We ran r²SCAN on intermetallic Sr$_5$Ga$_5$Bi [P$\bar{6}$m2, No. 187] and found that its EFG tensor eigenvalue V$_{zz}$ for Bi is -6.88 ×10²¹ V/m², its (V$_{xx}$ − V$_{yy}$)/V$_{zz}$ at the Bi site is 0.00, its absolute value of eQV_zz/h at the bismuth nucleus is 70.2 MHz and its highest nuclear quadrupole resonance frequency of bismuth is 11.7 MHz.

We ran r²SCAN on intermetallic Sc$_2$Fe$_3$Al [R$\bar{3}$m, No. 166] and found that its EFG tensor eigenvalue V$_{zz}$ for Sc is 0.14 ×10²¹ V/m², its (V$_{xx}$ − V$_{yy}$)/V$_{zz}$ at the Sc site is 0.00, its absolute value of eQV_zz/h at the scandium nucleus is 0.742 MHz, its highest nuclear quadrupole resonance frequency of scandium is 0.159 MHz, its EFG tensor eigenvalue V$_{zz}$ for Fe is -6.13 ×10²¹ V/m² and its (V$_{xx}$ − V$_{yy}$)/V$_{zz}$ at the Fe site is 0.32.

We ran r²SCAN+rVV10 on barium rhodium iridium antimonide (BaRhIrSb$_2$) [I$\bar{4}$m2, No. 119] and found that its EFG tensor eigenvalue V$_{zz}$ for Ba is -5.66 ×10²¹ V/m², its (V$_{xx}$ − V$_{yy}$)/V$_{zz}$ at the Ba site is 0.00, its absolute value of eQV_zz/h at the barium nucleus is 32.3 MHz, its highest nuclear quadrupole resonance frequency of barium is 16.2 MHz, its EFG tensor eigenvalue V$_{zz}$ for Sb is -5.53 ×10²¹ V/m² and its (V$_{xx}$ − V$_{yy}$)/V$_{zz}$ at the Sb site is 0.06.

We ran r²SCAN+rVV10 on C18H12B2O4 [P21212] and found that its EFG tensor eigenvalue V$_{zz}$ for B is 2.67 ×10²¹ V/m², its (V$_{xx}$ − V$_{yy}$)/V$_{zz}$ at the B site is 0.85, its absolute value of eQV_zz/h at the boron nucleus is 2.62 MHz and its highest nuclear quadrupole resonance frequency of boron is 1.46 MHz.

We ran r²SCAN on intermetallic Sr$_4$AuIn [Pnma, No. 62] and found that its EFG tensor eigenvalue V$_{zz}$ for In is 15.7 ×10²¹ V/m², its (V$_{xx}$ − V$_{yy}$)/V$_{zz}$ at the In site is 0.34, its absolute value of eQV_zz/h at the indium nucleus is 294 MHz and its highest nuclear quadrupole resonance frequency of indium is 48.5 MHz.

When intermetallic VNi$_2$Pt$_2$ [C2/m, No. 12] is calculated with r²SCAN, the EFG tensor eigenvalue V$_{zz}$ for V is 1.90 ×10²¹ V/m², the (V$_{xx}$ − V$_{yy}$)/V$_{zz}$ at the V site is 0.10, the absolute value of eQV_zz/h at the vanadium nucleus is 2.38 MHz, the highest nuclear quadrupole resonance frequency of vanadium is 0.511 MHz, the EFG tensor eigenvalue V$_{zz}$ for Ni is -1.62 ×10²¹ V/m² and the (V$_{xx}$ − V$_{yy}$)/V$_{zz}$ at the Ni site is 0.92.

We ran r²SCAN+rVV10 on pyrite-type MgTe$_2$ [Pa$\bar{3}$, No. 205] and found that its EFG tensor eigenvalue V$_{zz}$ for Mg is 0.22 ×10²¹ V/m², its (V$_{xx}$ − V$_{yy}$)/V$_{zz}$ at the Mg site is 0.00, its absolute value of eQV_zz/h at the magnesium nucleus is 1.04 MHz, its highest nuclear quadrupole resonance frequency of magnesium is 0.311 MHz, its EFG tensor eigenvalue V$_{zz}$ for Te is 72.5 ×10²¹ V/m² and its (V$_{xx}$ − V$_{yy}$)/V$_{zz}$ at the Te site is 0.00.

When BaHf(AsO4)2 [P-3] is calculated with r²SCAN, the EFG tensor eigenvalue V$_{zz}$ for Ba is 2.04 ×10²¹ V/m², the (V$_{xx}$ − V$_{yy}$)/V$_{zz}$ at the Ba site is 0.00, the absolute value of eQV_zz/h at the barium nucleus is 11.7 MHz, the highest nuclear quadrupole resonance frequency of barium is 5.83 MHz, the EFG tensor eigenvalue V$_{zz}$ for Hf is -12.3 ×10²¹ V/m² and the (V$_{xx}$ − V$_{yy}$)/V$_{zz}$ at the Hf site is 0.00.

When LaTiO$_3$Br [C2/m, No. 12] is calculated with r²SCAN, the EFG tensor eigenvalue V$_{zz}$ for La is -14.7 ×10²¹ V/m², the (V$_{xx}$ − V$_{yy}$)/V$_{zz}$ at the La site is 0.10, the absolute value of eQV_zz/h at the lanthanum nucleus is 73.1 MHz, the highest nuclear quadrupole resonance frequency of lanthanum is 15.7 MHz, the EFG tensor eigenvalue V$_{zz}$ for Ti is 6.07 ×10²¹ V/m² and the (V$_{xx}$ − V$_{yy}$)/V$_{zz}$ at the Ti site is 0.24.

We ran r²SCAN+rVV10 on intermetallic Ba$_4$Cu [Cmce, No. 64] and found that its EFG tensor eigenvalue V$_{zz}$ for Cu is -0.76 ×10²¹ V/m², its (V$_{xx}$ − V$_{yy}$)/V$_{zz}$ at the Cu site is 0.68, its absolute value of eQV_zz/h at the copper nucleus is 4.04 MHz and its highest nuclear quadrupole resonance frequency of copper is 2.17 MHz.

When intermetallic ScPd$_6$Tl [P4/mmm, No. 123] is calculated with r²SCAN, the EFG tensor eigenvalue V$_{zz}$ for Sc is -1.36 ×10²¹ V/m², the (V$_{xx}$ − V$_{yy}$)/V$_{zz}$ at the Sc site is 0.00, the absolute value of eQV_zz/h at the scandium nucleus is 7.21 MHz, the highest nuclear quadrupole resonance frequency of scandium is 1.55 MHz, the EFG tensor eigenvalue V$_{zz}$ for Tl is 7.57 ×10²¹ V/m² and the (V$_{xx}$ − V$_{yy}$)/V$_{zz}$ at the Tl site is 0.00.

When YbNiGe2 [Immm] is calculated with r²SCAN, the EFG tensor eigenvalue V$_{zz}$ for Ni is -3.36 ×10²¹ V/m², the (V$_{xx}$ − V$_{yy}$)/V$_{zz}$ at the Ni site is 0.33, the absolute value of eQV_zz/h at the nickel nucleus is 13.2 MHz and the highest nuclear quadrupole resonance frequency of nickel is 6.69 MHz.

We ran r²SCAN on La2ScMg6 [P6/mmm] and found that its EFG tensor eigenvalue V$_{zz}$ for La is 22.7 ×10²¹ V/m², its (V$_{xx}$ − V$_{yy}$)/V$_{zz}$ at the La site is 0.00, its absolute value of eQV_zz/h at the lanthanum nucleus is 113 MHz, its highest nuclear quadrupole resonance frequency of lanthanum is 24.2 MHz, its EFG tensor eigenvalue V$_{zz}$ for Sc is -3.40 ×10²¹ V/m² and its (V$_{xx}$ − V$_{yy}$)/V$_{zz}$ at the Sc site is 0.00.

When Rb2TiI4F2 [C2/m] is calculated with r²SCAN+rVV10, the EFG tensor eigenvalue V$_{zz}$ for F is 2.10 ×10²¹ V/m² and the (V$_{xx}$ − V$_{yy}$)/V$_{zz}$ at the F site is 0.05.

When yttrium scandium germanide (YScGe) [P$\bar{6}$2m, No. 189] is calculated with r²SCAN, the EFG tensor eigenvalue V$_{zz}$ for Y is 1.51 ×10²¹ V/m², the (V$_{xx}$ − V$_{yy}$)/V$_{zz}$ at the Y site is 0.14, the EFG tensor eigenvalue V$_{zz}$ for Sc is 1.46 ×10²¹ V/m², the (V$_{xx}$ − V$_{yy}$)/V$_{zz}$ at the Sc site is 0.95, the absolute value of eQV_zz/h at the scandium nucleus is 7.76 MHz and the highest nuclear quadrupole resonance frequency of scandium is 1.50 MHz.

When K4Au2SbP [Amm2] is calculated with r²SCAN+rVV10, the EFG tensor eigenvalue V$_{zz}$ for Sb is -14.2 ×10²¹ V/m², the (V$_{xx}$ − V$_{yy}$)/V$_{zz}$ at the Sb site is 0.14, the absolute value of eQV_zz/h at the antimony nucleus is 187 MHz, the highest nuclear quadrupole resonance frequency of antimony is 55.7 MHz, the EFG tensor eigenvalue V$_{zz}$ for P is -3.58 ×10²¹ V/m² and the (V$_{xx}$ − V$_{yy}$)/V$_{zz}$ at the P site is 0.17.